Calculated properties

BiMnO(AsO4) [P-1], (1-10) surface by r2SCAN+U → surface energy 0.61 J/m2
Ga2P4Sr3 [C2/c, No. 15], (010) surface by r2SCAN → surface energy 0.59 J/m2
SrPbO2 [C2/c], (001) surface by r2SCAN → surface energy 0.43 J/m2
BeMgO4Zn2 [I-42m, No. 121], (102) surface by r2SCAN → surface energy 1.27 J/m2
KO6TeV [P-31c, No. 163], (0001) surface by r2SCAN (remark: may be polar) → surface energy 0.79 J/m2
NTi4 [Cmmm, No. 65], (010) surface by r2SCAN → surface energy 2.21 J/m2
Ir2InB2 [I4/mmm], (103) surface by r2SCAN → surface energy 1.29 J/m2
Co3Fe13 [Pm-3m, No. 221], (211) surface by r2SCAN → surface energy 2.73 J/m2
orthorhombic Ge2Mo, (101) surface by r2SCAN → surface energy 1.83 J/m2
N6Ta5 [P6_3/mcm, No. 193], (11-21) surface by r2SCAN → surface energy 2.34 J/m2
CdH4O4P2 [C2/c, No. 15], (101) surface by r2SCAN+rVV10 → surface energy 0.28 J/m2
Ge2IrLa [Cmcm, No. 63], (131) surface by r2SCAN → surface energy 1.14 J/m2